Calculated properties

Task: estimate the PBEsol on r2SCAN geometries result for the Si PKA in Si (space group Fd$\bar{3}$m, #227) (single 17.2 eV recoil event, 4 Si nearest neighbours, 144-atom supercell at 0 K, initial velocity ~3° from [210] and 38° from the vector to one of those neighbours, aimed to miss the Si atom 3.6 Å ahead by 1.4 Å) (remark: not checked against measurements).
Answer: potential energy over the perfect crystal's (at the trajectory's highest frame) 12.47 eV

Q: What does r2SCAN give for the Si PKA in Si$_3$N$_4$ (β-Si$_3$N$_4$ type, single 56.3 eV recoil event from a site 4-fold coordinated by N, 182-atom simulation cell at 0 K, initial velocity along [-0.11 -0.13 0.24 1], 23° from head-on with a bonded atom, N lying 1.6 Å along the initial line of flight and 0.7 Å off it) (remark: not checked against measurements)?
A: The potential energy over the perfect crystal's (at the trajectory's highest frame) is 42.79 eV.